Crystal	System	Method	Remark	Core-level Br 3d5/2 binding energy (from the vacuum level of the adsorbate-free surface, calibrated to one measured line) [eV]
Si(100)-(2×1), with one Br on each dimer atom	surface Br atom (bonded to In of the adsorbate; 3.0 Å above the adsorbate-free surface's top heavy atom) beside reacted InMe3 (split into C2H6BrIn (with Br from the slab, with no bond to the surface) and CH3 (on Si)), coverage 0.85 per nm²	PBEsol ΔSCF on r²SCAN+rVV10 geometries	its lab check passed, but had no case like this; other products may be lower	73.41